Calculated properties

Formula  Symmetry  System  Method  Remark  Result  expt.
Br1 P1 Zn2  No. 3  -  GGA-PBEsol  -  V/N 20.8 Å³/atom  -
C1 Ge1 Si2  No. 156  neutral silicon vacancy defect (4-fold site), 36-atom cell  revTPSS  -  DOS within ~0.4 eV of EF 0.163 states/eV per atom  -
H2 Sr1  -  (001) thin film, about 14 Å thick, with Br for the outermost H  HSE06  -  ionization potential (IP) 6.60 eV  -
Al5 V2(100) surface  No. 127  9.0 Å film  GGA-PBEsol  -  surface energy per unit area 2.10 J/m^2  -
S1 Zn1  -  (10-10) thin film, about 10 Å thick, with O for the outermost S  LDA  -  E_vac − E_CBM 4.57 eV  -
Cd1 Hg1 S1 Te1(11-20) surface  No. 160  4.4 Å film  GGA-PBEsol  -  calculated lowest direct bandgap 1.559 eV  -
Lu3GaO6  R-3  Cd substituting for Ga (site 2 of 2), 1 in 4  r²SCAN  -  total magnetic moment per cell 1 μ_B; maximum local spin moment 0.101 μ_B  -
O2 Sn1  -  phosphorus replacing oxygen in a sheet, 7.14% P  PBEsol+D3(BJ)  doubtful  E_vac − E_CBM 6.59 eV  -
TiRuO4  Cmmm  (100) surface, 6.5 Å film  GGA-PBE  -  surface energy per unit area 0.74 J/m^2  -
RuRhAl2  P4/mmm  (110) surface, 8.4 Å film  BLYP  -  DOS within ~0.2 eV of EF 0.611 states/eV per atom  -
O4 Ru1 W1(100) surface  No. 65  10.1 Å film  RPBE  -  electron work function 5.36 eV  -
W3Mo2Si10  Fmmm  (001) surface, 11.3 Å film  GGA-PBEsol  doubtful  DOS within ~0.2 eV of EF 0.431 states/eV per atom  -
orthorhombic LaScO3  No. 62  neutral oxygen vacancy defect (5-fold site), 40-atom cell, from the pure elements  r²SCAN  doubtful: it includes the strain energy of another functional's geometry  defect formation enthalpy ΔHf 6.91 eV  -
B2 HfCo  Pm-3m  (110) surface, 8.8 Å film  GGA-PBEsol  not the ground state  surface energy per unit area 1.85 J/m^2  -
Mn1 Ni1 O2(110) surface  No. 123  8.7 Å film  rigid-ion Morse (force field)  not the ground state  surface energy per unit area 0.97 J/m^2  -
Co3 Fe1 Mn4 Ti4 V4  No. 107  -  GGA-PBEsol  -  DOS within ~0.4 eV of EF 0.787 states/eV per atom; spin polarization near the Fermi level 16.39 %; maximum local spin moment 0.537 μ_B; mixing enthalpy with respect to P4mm TiVMnFe and P4mm TiVMnCo 1.362 meV/atom  -
Heusler MnNi2Sb  Fm-3m  (110) surface, 4.2 Å film  GGA-PBEsol  -  net magnetization 1.20 μB/atom  -
SiV2MoO10  P-4  sheet, 1 layer  PBE+D3(BJ)  -  cleavage energy Ecl 0.50 J/m^2  -
Rh3 Si2(0001) surface  No. 164  20.2 Å film  GGA-PBEsol  -  DOS within ~0.2 eV of EF 0.406 states/eV per atom  -
δ-GaSe  P63mc  sheet, 4 layers  GLLB-SC  -  CBM effective mass 0.15 m_0  -
Co1 Ga1 N1 Zn2  No. 123  -  GGA-PBE  -  V/N 13.4 Å³/atom  -
Co1 Ge2 Pd1 Pt2 Si2  No. 107  -  MACE-MPA-0 (machine-learned potential)  -  modulus of rigidity (Hill average) 49.33 GPa; Hill Young's modulus EH 134.5 GPa; maximum zone-centre phonon frequency ω_max of the modelled cell 341.1 1/cm; mixing enthalpy with respect to P4mm PdPtGeSi and P4mm CoPtGeSi 8.413 meV/atom  -
Pt3Fe  P4/mmm  Cu substituting for Pt (site 1 of 2), 1 in 24  GGA-PBE  -  DOS within ~0.4 eV of EF 0.932 states/eV per atom; total magnetic moment per cell 0.000 μ_B; maximum local spin moment 3.337 μ_B  -
zinc-blende AlSb  -  -  PBE+D4  -  K0 54 GPa  bulk modulus 59.3 GPa (single crystal, 300 K)